Simulation summary

formula & symmetry & method & crystal density [g cm⁻³] & energy of cohesion [eV per atom] \\
\hline
CuBaP & P213 & r2SCAN+rVV10 & 5.67 & 4.18 \\